Calculated properties

Compound & Symmetry & Functional & Result \\
\hline
NaMg2RuH7 & P63/mmc & r2SCAN & hole mass (in the ab plane) 15 m_e; hole mass (along c) 29 m_e \\
C15H11ClO & P-1 & r²SCAN+rVV10 & hole mass (at 4° from b) 3.8 m_e; hole mass (at 10° from the normal to the bc plane) 27 m_e \\
C12H7FeNO3S3 & P21 & r²SCAN+rVV10 & hole mass (along b) 5.9 m_e; hole mass (at 6° from the normal to the bc plane) 6.7 m_e; hole mass (at 6° from c) 14 m_e \\
LaS2Br2 & C2/m & r²SCAN+rVV10 & hole mass (at 4° from [10−1]) 15 m_e; hole mass (along b) 24 m_e; hole mass (at 8° from [101]) 35 m_e \\